With TASK, we obtain for BiKRbCs (F-43m, cubic) (remark: doubtful) a directional harmonic mean hole mass ⟨1/m_h*⟩⁻¹ of 1.123 m₀. With DFT (PBEsol), we obtain for Sn2CdBa3O8 (Pm, monoclinic) a directional harmonic mean hole mass ⟨1/m_h*⟩⁻¹ of 2.068 m₀, a polycrystalline shear modulus in the Voigt-Reuss-Hill approximation of 38.40 GPa, a VRH Young's modulus of 100.3 GPa, a highest Γ-point phonon frequency of the simulation cell of 567.2 1/cm, an excess enthalpy over a mechanical mixture of Pbam Ba2SnO4 and Pbam Cd2SnO4 of 13.81 meV/atom and a Poisson's ratio (Hill) of 0.305. Calculations on Al4CdMgO8 (F-43m, cubic) with PBEsol+D4 (remark: doubtful) yield a directional harmonic mean hole mass ⟨1/m_h*⟩⁻¹ of 1.076 m₀. With r2SCAN meta-GGA, we obtain for Ag2SrBaTe2F2 (P4mm, tetragonal) a directional harmonic mean hole mass ⟨1/m_h*⟩⁻¹ of 0.533 m₀.